When the (010) Si5C3 surface (space group Cm) (4.8 Å film) is calculated with DFT-PBEsol, the near-Fermi-level density of states (DOS, window half-width ≈ 0.2 eV) is 0.125 states/eV per atom.

We ran DFT (LDA) on PdAuIn4Sb4 (space group C222) (remark: doubtful) and found that its near-Fermi-level density of states (DOS, window half-width ≈ 0.2 eV) is 0.446 states/eV per atom.

We ran DFT-r2SCAN on the (100) rutile WO2 surface (space group P42/mnm) (7.5 Å film) and found that its near-Fermi-level density of states (DOS, window half-width ≈ 0.2 eV) is 0.382 states/eV per atom.

When the (110) surface of Li (space group Im-3m) (7.3 Å film) is calculated with BLYP, the near-Fermi-level density of states (DOS, window half-width ≈ 0.2 eV) is 0.534 states/eV per atom.

When the Cu-Al compound CuAl3 (space group Pm-3m) is calculated with DFT-PBEsol, the near-Fermi-level density of states (DOS, window half-width ≈ 0.2 eV) is 0.354 states/eV per atom and the mean magnitude of the group velocity on the Fermi surface is 12.85 10⁵ m/s.

We ran DFT (LDA) on the (100) Si3CGe2 surface (space group I-4m2) (7.2 Å film) and found that its near-Fermi-level density of states (DOS, window half-width ≈ 0.2 eV) is 0.229 states/eV per atom.

When HfTiGe2 (space group Amm2) is calculated with DFT-PBEsol, the near-Fermi-level density of states (DOS, window half-width ≈ 0.2 eV) is 0.472 states/eV per atom and the mean magnitude of the group velocity on the Fermi surface is 4.124 10⁵ m/s.

When the (100) tetragonal ZrAl3 surface (6.0 Å film) is calculated with DFT-PBEsol, the near-Fermi-level density of states (DOS, window half-width ≈ 0.2 eV) is 0.686 states/eV per atom.

We ran DFT-PBE on a (110) slab of iridium nickel silicide IrNiSi2 (space group Pmm2) (4.5 Å film) and found that its near-Fermi-level density of states (DOS, window half-width ≈ 0.2 eV) is 0.554 states/eV per atom.

We ran DFT-PBE on a film with its surfaces parallel to the (11-20) planes of calcium silicide CaSi2 (about 8 Å thick, with Y for the outermost Ca) and found that its near-Fermi-level density of states (DOS, window half-width ≈ 0.2 eV) is 0.499 states/eV per atom.

When the (100) epsilon-Au3In surface (4.7 Å film) is calculated with DFT-PBE, the near-Fermi-level density of states (DOS, window half-width ≈ 0.2 eV) is 0.293 states/eV per atom.

We ran DFT-PBEsol on a film with its surfaces parallel to the (10-10) planes of iron selenide FeSe (about 10 Å thick) and found that its near-Fermi-level density of states (DOS, window half-width ≈ 0.2 eV) is 1.108 states/eV per atom, its spin polarisation near the Fermi level is -38.56 % and its maximum local spin moment is 2.134 μ_B.